Calculated properties

Task: estimate the GGA-PBEsol result for Mo₅W₄Nb in P4/mmm.
Answer: compression modulus 289 GPa

Task: estimate the MACE-MPA-0 (machine-learned potential) result for CdMnGe₂As₄ in I4̄.
Answer: compression modulus 52 GPa

Q: What does PET-OMat-S (machine-learned potential) give for Ir₅Lu₂B₄ in Fmmm?
A: The compression modulus is 221 GPa.

Task: estimate the BEEF-vdW result for LaGa2Si2 in P-3m1.
Answer: compression modulus 66 GPa